Computed values

SiH3SiH2 adsorbed on Rh(111) precovered with 1.3 acac per nm², 1.57 nm² cell, acac: acetylacetonate / rev-vdW-DF2 / Bader charge on the adsorbate (net) 0.02 e / Δφ on adsorption 0.05 eV / top harmonic vibrational frequency of the adsorbed species 2163 cm^-1
Pca2₁ HfO₂ with 6.25% Ba on cation sites, compensated by vacancies on 3.12% of O sites, (001) film at 0% biaxial strain, one quasi-random Hf30Ba2O62 cell, single domain, axis 1 the long one and 3 along the polarization as counted from fluorite / DFT-PBEsol (remark: not checked against measurements) / piezoelectric constant e33 -1.43 C/m² / piezoelectric constant e31 -1.56 C/m² / piezoelectric constant e32 -1.76 C/m² / piezoelectric constant e15 -0.33 C/m² / piezoelectric constant e24 0.46 C/m²